According to rev-vdW-DF2, the reaction Ir(CH2CHCHCH2)(Cp)* → Ir(Cp)* + CH2CHCHCH2* on Ir(211) has an Ir–C distance in the transition state, breaking bond of 2.67 Å, a magnitude of the imaginary frequency at the transition state in the rigid-slab approximation of 195 cm^-1, a net QTAIM charge on the adsorbate in the transition state of -0.20 e and a zero-point energy contribution to the forward activation barrier of -0.05 eV.